First-principles data

r2SCAN+SOC gives MnPd5S in P4/mmm an orbital moments (spins along c, Mn) of 0.014 μB and an orbital moments (spins along a, Mn) of 0.014 μB.
r2SCAN meta-GGA gives triclinic Na₂AgHgF₈ in No. 2 a field gradient's asymmetry (Ag) of 0.19.
r2SCAN+rVV10 predicts that orthorhombic Ca₂GaSbSe₅ in No. 36 has a rms displacement along one axis at 298 K (Ca) of 0.126 Å, a rms displacement along one axis at 298 K (Ga) of 0.101 Å, a rms displacement along one axis at 298 K (Sb) of 0.104 Å and a rms displacement along one axis at 298 K (Se) of 0.106 Å.
r2SCAN+U predicts that rhombohedral Bi₂ZnMnO₆ in No. 146 has a rms displacement along one axis at 298 K (Bi) of 0.083 Å, a rms displacement along one axis at 298 K (Zn) of 0.083 Å, a rms displacement along one axis at 298 K (Mn) of 0.065 Å and a rms displacement along one axis at 298 K (O) of 0.088 Å.
HSE06 hybrid DFT gives orthorhombic CsNiNp₂S₄ in No. 63 a theoretical band gap of 0.63 eV.
r2SCAN meta-GGA predicts that cubic Ca₈N₅ in No. 216 has an energy above hull of 44 meV/atom and a cohesive energy of 4.02 eV/atom.
r2SCAN meta-GGA predicts that hexagonal UTaB₄ in No. 191 has a least unscreened plasma energy over polarisations of 2.48 eV, a lowest plasmon of 20.85 eV and a width of hyperbolic range of 0.00 eV.
r2SCAN with HSE06 band edges predicts that interstitial B in orthorhombic tin tetraborate in No. 31 (remark: further charges may be stable) has a transition level above valence band (+3/+2) of 3.00 eV, a transition level below conduction band (+3/+2) of 1.79 eV, a transition level above valence band (+2/+1) of 3.44 eV and a transition level below conduction band (+2/+1) of 1.35 eV.
r2SCAN meta-GGA predicts that monoclinic Sc₆AuP₂Se₃ in No. 12 has a field gradient Vzz (Au) of 13.5 ×10²¹ V/m², a field gradient's asymmetry (Au) of 0.84, a quadrupole coupling size (Au) of 179 MHz and a highest NQR line (Au) of 99.5 MHz.
r2SCAN with HSE06 band edges predicts that Al replacing Hf in hexagonal SrHfSi₃O₉ in No. 188 (optimal growth conditions for forming the defect) (remark: further charges may be stable) has a formation energy with Fermi level at valence band top (charge 0) of 1.85 eV and a formation energy with Fermi level at valence band top (charge -1) of 3.71 eV.
r2SCAN with HSE06 band edges predicts that Mg on Ga's site in Sr3Ga4O9 in P-1 (site 2i at 0.39 0.17 0.8) has a unpaired electrons (charge +1) of 0.00.
HSE06+SOC predicts that free carriers (electrons) in orthorhombic LaMgB₃O₇ in No. 67 has a Seebeck coefficient at 600 K (doping 1e+18 per cm³) of -743 μV/K, a Seebeck coefficient at 600 K (doping 1e+19 per cm³) of -544 μV/K, a Seebeck coefficient at 600 K (doping 1e+20 per cm³) of -347 μV/K and a Seebeck coefficient at 600 K (doping 1e+21 per cm³) of -156 μV/K.
r2SCAN+SOC gives BaRh in R-3m an orbital moments (spins along c, Ba) of 0.002 μB, an orbital moments (spins along c, Rh) of 0.062 μB, an orbital moments (spins along a, Ba) of 0.002 μB and an orbital moments (spins along a, Rh) of 0.066 μB.
r2SCAN+SOC gives orthorhombic ScNiRhPd in No. 47 an orbital moments (spins along a, Rh) of 0.033 μB and an orbital moments (spins along a, Pd) of 0.012 μB.
r2SCAN+rVV10 predicts that orthorhombic GeAsSe in No. 52 has a rms displacement along one axis at 298 K (Ge) of 0.109 Å, a rms displacement along one axis at 298 K (As) of 0.111 Å and a rms displacement along one axis at 298 K (Se) of 0.131 Å.
r2SCAN+rVV10 gives iridium-193 Mössbauer spectra of monoclinic Ba₂IrS in No. 11 a quadrupole splitting (Ir) of 0.71 mm/s, a field gradient Vzz (Ir) of 4.06 ×10²¹ V/m² and a field gradient's asymmetry (Ir) of 0.90.
r2SCAN meta-GGA predicts that Hf6SnBi in Pm-3 has a permittivity at 633 nm (ε1) of -0.50.
r2SCAN+rVV10 shifted to the HSE06 gap predicts that PbLu2Br2 in R-3m has a direct absorption at 589 nm of 27 per μm.
r2SCAN+SOC gives orthorhombic TlCuHfSe₃ in No. 63 (remark: The undoped crystal's own electrons and holes change the coefficient by 10 μV/K or more up to 10¹⁸ per cm³ at 600 K and up to 10¹⁹ at 900 K, and the second set's often at heavier doping and lower temperature too. Those values hang on the gap, and on giving electrons and holes the same relaxation time. r2SCAN usually makes a gap too narrow. HSE06 gives these bands a gap of 1.19 eV) a undoped Seebeck coefficient (b, 300 K) of -1095 μV/K and a undoped Seebeck coefficient (c, 300 K) of 780 μV/K.
r2SCAN+U+rVV10 predicts that triclinic K₂EuCuCl₆ in No. 2 has a quadrupole coupling size (Cu) of 36.3 MHz and a highest NQR line (Cu) of 18.2 MHz.
r2SCAN with HSE06 band edges gives interstitial Be in ZnBe3Te4 in P-43m (in the growth that favours it most) (remark: further charges may be stable) a formation energy with Fermi level in mid gap of 3.00 eV.
HSE06+SOC gives free carriers (electrons) in 27R-silicon carbide in No. 160 a Seebeck coefficient at 600 K (doping 1e+18 per cm³) of -562 μV/K, a Seebeck coefficient at 600 K (doping 1e+19 per cm³) of -364 μV/K, a Seebeck coefficient at 600 K (doping 1e+20 per cm³) of -172 μV/K and a Seebeck coefficient at 600 K (doping 1e+21 per cm³) of -59 μV/K.
r2SCAN+SOC gives orthorhombic Ti₄VIr₃ in No. 47 a magnetic anisotropy constant of 0.082 MJ/m³ and a magnetic anisotropy energy of 0.060 meV per magnetic atom.
GW (G0W0@r2SCAN) predicts that orthorhombic TlCuZrS₃ in No. 63 has a theoretical least direct gap of 1.64 eV, a theoretical band gap with spin-orbit coupling of 1.62 eV and a theoretical least direct gap with spin-orbit coupling of 1.63 eV.
r2SCAN meta-GGA gives iridium-193 Mössbauer spectra of orthorhombic CaLaIr₂Zn in No. 44 a quadrupole splitting (Ir) of -5.85 mm/s, a field gradient Vzz (Ir) of -36.0 ×10²¹ V/m² and a field gradient's asymmetry (Ir) of 0.57.
r2SCAN+SOC gives trigonal MnTi₅S₁₀ in No. 164 an orbital moments (spins along c, Mn) of 0.012 μB and an orbital moments (spins along a, Mn) of 0.013 μB.
r2SCAN+SOC predicts that hexagonal Sc₂Fe₃Ru in No. 194 has a magnetic anisotropy constant of 0.099 MJ/m³, a magnetic anisotropy energy of 0.019 meV per magnetic atom, a magnetic anisotropy field of 0.31 T, a magnetic hardness parameter of 0.44 and a bound on the energy product of 122 kJ/m³.
GW (G0W0@r2SCAN) predicts that tetragonal BaAg₂Hg₂O₄ in No. 125 has a theoretical band gap of 2.47 eV.
r2SCAN meta-GGA predicts that the complex formed by Ga replacing Zr and Ga replacing Zr in m-zirconia has a binding energy (positive if they attract) (Ga_Zr(-1) + Ga_Zr(-1) → Ga_Zr–Ga_Zr(-2)) of 0.00 eV.
r2SCAN+SOC gives ZrBr in R-3m (remark: The undoped crystal's own electrons and holes change the coefficient by 10 μV/K or more up to 10²⁰ per cm³ at 300 K, up to 10²⁰ at 600 K and up to 10²⁰ at 900 K, and the second set's often at heavier doping and lower temperature too. Those values, of which some even have their sign reversed, hang on the gap, and on giving electrons and holes the same relaxation time. r2SCAN usually makes a gap too narrow. HSE06 gives these bands a gap of 0.13 eV) a undoped Seebeck coefficient (a, 300 K) of 12 μV/K.
HSE06 hybrid DFT gives a Ge monovacancy in orthorhombic ZrGeTe₄ in No. 36 (remark: further charges may be stable) a transition level above valence band (0/-2) of 0.61 eV and a transition level below conduction band (0/-2) of 0.14 eV.
r2SCAN+SOC predicts that monoclinic Cu₂MnSnTe₂S₂ in No. 5 has an orbital moments (spins along [0.52 0 1], Mn) of 0.021 μB and an orbital moments (spins along b, Mn) of 0.012 μB.